{"formula": "a-SiO2 (4.1 OH/nm²)", "case": "Cl atom (in AlCl2; bonded to Al) of the adsorbed product of the step O-H* + AlCl3 → O-AlCl2* + HCl, areal coverage of 0.69 per square nanometer", "xc": "HSE06 ΔSCF on r²SCAN+rVV10 geometries", "remark": "not checked against measurements; one small patch, and a learned potential made the glass; the surface is metastable, as it has a lower form; the product may have lower forms", "Cl 2p3/2 BE shift (reference: Cl attached to Al in AlCl3 vapor) [eV]": -1.72}
{"formula": "a-Al2O3 (7.2 OH/nm²)", "case": "Cl atom (bonded to Hf; accepting an H bond from O) of intact adsorbed HfCp2Cl2, areal coverage of 0.90 per square nanometer", "xc": "HSE06 ΔSCF on r²SCAN+rVV10 geometries", "remark": "not checked against measurements; one small patch, and a learned potential made the glass; the surface is metastable, as it has a lower form", "core-level Cl 2p3/2 binding-energy shift (relative to Cl bonded to Hf in gaseous HfCp2Cl2) [eV]": -1.12}
{"formula": "bare Ir(111) surface", "case": "Cl atom (in Cl2Si; bonded to Si, and to Ir of the surface) of reacted SiH2Cl2 (split into Cl2Si (on Ir) and 2 × H (on Ir)), areal coverage of 0.98 per square nanometer", "xc": "PBEsol ΔSCF on r²SCAN+rVV10 geometries", "remark": "not checked against measurements; other products may be lower", "BE(Cl 2p3/2) + Φ(adsorbate-free surface) − BE(Cl 2p3/2, Cl bonded to Si in SiH2Cl2 gas) [eV]": -1.96}
{"formula": "hydroxylated monoclinic HfO2(-111) surface (2.3 terminal OH/nm², 2.3 bridging OH/nm²)", "case": "Cl atom (bonded to Si, and to Hf of the surface; Cl-Si 2.32 Å, Cl-surface Hf 2.68 Å) of intact adsorbed Si(nPr)Cl3, areal coverage of 0.76 per square nanometer", "xc": "PBEsol ΔSCF on r²SCAN+rVV10 geometries", "remark": "not checked against measurements; at best metastable, as a reacted form is lower", "core-level Cl 2p3/2 binding-energy shift (relative to Cl bonded to Si in gaseous Si(nPr)Cl3) [eV]": -2.21}
{"formula": "bare Mo(110) surface", "case": "Cl atom (bonded to 3 Mo of the surface; one of 3 alike) of reacted MoOCl4 (split into ClMoO (on Mo) and 3 × Cl (on Mo)), areal coverage of 0.89 per square nanometer", "xc": "RPBE ΔSCF on r²SCAN+rVV10 geometries", "remark": "not checked against measurements; other products may be lower", "BE(Cl 2p3/2) + Φ(adsorbate-free surface) − BE(Cl 2p3/2, Cl bonded to Mo in MoOCl4 gas) [eV]": -1.89}
{"formula": "bare Ru(0001) surface", "case": "Cl atom (bonded to Zr, and to Ru of the surface; one of 2 alike) of intact adsorbed ZrCl4, areal coverage of 0.99 per square nanometer", "xc": "PBEsol ΔSCF on r²SCAN+rVV10 geometries", "remark": "not checked against measurements", "BE(Cl 2p3/2) + Φ(adsorbate-free surface) − BE(Cl 2p3/2, Cl bonded to Zr in ZrCl4 gas) [eV]": -2.18}
{"formula": "fully H-covered Si(110) (one terminal H per top Si)", "case": "Cl atom (in ClMoO2; bonded to Mo) of the adsorbed product of the step Si-H* + MoO2Cl2 → Si-MoO2Cl* + HCl, areal coverage of 0.80 per square nanometer", "xc": "PBEsol ΔSCF on r²SCAN+rVV10 geometries", "remark": "not checked against measurements; the product may have lower forms; less sure, as electrons probably drifted into a level that the hole pulls down", "Cl 2p3/2 BE shift (reference: Cl attached to Mo in MoO2Cl2 vapor) [eV]": -2.61}
{"formula": "β-Si3N4(0001) slab terminated by 6.0 NH2 and 6.0 NH per square nanometer of surface", "case": "Cl atom (in ClH2Si; bonded to Si) of the adsorbed product of the step N-H* + SiH2Cl2 → N-SiH2Cl* + HCl, areal coverage of 0.67 per square nanometer", "xc": "r²SCAN ΔSCF on r²SCAN+rVV10 geometries", "remark": "not checked against measurements; the product may have lower forms", "Cl 2p3/2 BE shift (reference: Cl attached to Si in SiH2Cl2 vapor) [eV]": -2.40, "Cl 2p3/2 BE shift, initial-state part (reference: Cl bonded to Si in gas-phase SiH2Cl2) [eV]": -1.23, "Cl 2p3/2 BE shift due to final-state effects, referenced to Cl bound to Si in SiH2Cl2 vapor [eV]": -1.17}
{"formula": "bare Cu(111)", "case": "Cl atom (in Al2Cl5; bonded to Al, and to Cu of the surface; one of 2 alike) of reacted Al2Cl6 (split into Al2Cl5 (on Cu) and Cl (on Cu)), coverage 1.14 per nm²", "xc": "RPBE ΔSCF on r²SCAN+rVV10 geometries", "remark": "not checked against measurements; other products may be lower", "BE(Cl 2p3/2) + Φ(adsorbate-free surface) − BE(Cl 2p3/2, Cl bonded to Al in Al2Cl6 gas) [eV]": -2.91}
{"formula": "bare (101) surface of anatase TiO2", "case": "Cl atom (in Cl2Hf; bonded to Hf) of the adsorbed product of the step HfCl3* → HfCl2* + Cl* (earlier: HfCl4 dissociates at its bond to Cl), areal coverage of 0.86 per square nanometer", "xc": "r²SCAN ΔSCF on r²SCAN+rVV10 geometries", "remark": "not checked against measurements; the product may have lower forms", "Cl 2p3/2 BE shift (reference: Cl attached to Hf in HfCl4 vapor) [eV]": -2.21, "Cl 2p3/2 BE shift, initial-state part (reference: Cl bonded to Hf in gas-phase HfCl4) [eV]": -1.02, "Cl 2p3/2 BE shift due to final-state effects, referenced to Cl bound to Hf in HfCl4 vapor [eV]": -1.19}
{"formula": "bare Al(111)", "case": "Cl atom (bonded to Al of the surface; Cl-surface Al 2.09 Å) of the adsorbed product of the step MoO2Cl* → MoO2* + Cl* (earlier: MoO2Cl2 dissociates at its bond to Cl), coverage 0.91 per nm²", "xc": "r²SCAN ΔSCF on r²SCAN+rVV10 geometries", "remark": "not checked against measurements; the product may have lower forms", "BE(Cl 2p3/2) + Φ(adsorbate-free surface) − BE(Cl 2p3/2, Cl bonded to Mo in MoO2Cl2 gas) [eV]": -3.25, "initial-state component of the Cl 2p3/2 binding energy shift with respect to Cl bound to Mo in gaseous MoO2Cl2, vacuum-referenced by adding the adsorbate-free surface's work function [eV]": -1.72, "final-state contribution to the Cl 2p3/2 core-level shift relative to Cl bonded to Mo in gas-phase MoO2Cl2, with the work function of the adsorbate-free surface added [eV]": -1.53}
{"formula": "hydroxyl-terminated wurtzite ZnO(0001) with bridging OH at a surface density of 5.6 nm⁻²", "case": "Cl atom (in ClH2Si; bonded to Si) of the adsorbed product of the step O-H* + SiH2Cl2 → O-SiH2Cl* + HCl, areal coverage of 0.92 per square nanometer", "xc": "r²SCAN ΔSCF on r²SCAN+rVV10 geometries", "remark": "not checked against measurements; the slab has an unscreened polarization field; the product may have lower forms", "Cl 2p3/2 BE shift (reference: Cl attached to Si in SiH2Cl2 vapor) [eV]": -2.89, "Cl 2p3/2 BE shift, initial-state part (reference: Cl bonded to Si in gas-phase SiH2Cl2) [eV]": -1.40, "Cl 2p3/2 BE shift due to final-state effects, referenced to Cl bound to Si in SiH2Cl2 vapor [eV]": -1.49}
{"formula": "clean NiSi(010) (Pnma setting, b the shortest axis)", "case": "Cl atom (bonded to Si of the surface) of reacted SiMe2Cl2 (split into C2H6ClSi (on Ni and Si) and Cl (on Si)), areal coverage of 0.89 per square nanometer", "xc": "r²SCAN ΔSCF on r²SCAN+rVV10 geometries", "remark": "not checked against measurements; the thin slab distorts; the surface is metastable, as it has a lower form; other products may be lower", "core-level Cl 2p3/2 binding-energy shift (relative to Cl bonded to Si in gaseous SiMe2Cl2, after adding the adsorbate-free surface's work function) [eV]": -2.31, "initial-state part of the Cl 2p3/2 shift (relative to Cl bonded to Si in gaseous SiMe2Cl2, after adding the adsorbate-free surface's work function) [eV]": 0.36, "final-state (screening) part of the Cl 2p3/2 shift (relative to Cl bonded to Si in gaseous SiMe2Cl2, after adding the adsorbate-free surface's work function) [eV]": -2.67}